Simulation summary

HSE06 on r²SCAN geometries predicts that an ordered alloy with Ti on 1 of 16 Si sites in Si (space group Fd-3m) (neutral Si15Ti cell of symmetry F-43m, in shear on (111) along [11-2], other stresses relaxed) (remark: the structure may change to another form before the highest stress; on a coarse k-mesh that may miss the band edges) has an Eg at the highest stress reached in r2SCAN (highest filled to lowest empty state, 0 if the impurity supplies carriers) of 0.19 eV.